Calculated properties

Ge3S4F4 in P-4
functional: r²SCAN+rVV10
formation energy from the elements: -1.37 eV/atom

CaThSc2Si2 in P4/nmm
functional: r2SCAN
formation energy from the elements: -0.61 eV/atom